Calculated properties

zinc-blende InP, indium-site silicon (Si_In), charge +1, no free-carrier scattering, 1e20 defects/cm³ / PBEsol (partly with r2SCAN force constants) + T-matrix and Boltzmann transport (remark: the same calculation in r2SCAN missed its lab check on dopants that give free carriers; the defect's scattering is probably a little low) / mean phonon scattering rate at 0.5 THz due solely to defect-induced IFC changes: 0.016 ns⁻¹ / mean phonon scattering rate at 1 THz due solely to defect-induced IFC changes: 0.46 ns⁻¹ / mean phonon scattering rate at 1.5 THz due solely to defect-induced IFC changes: 8.0 ns⁻¹ / mean phonon scattering rate at 2 THz due solely to defect-induced IFC changes: 38 ns⁻¹ / mean phonon scattering rate at 3 THz due solely to defect-induced IFC changes: 13 ns⁻¹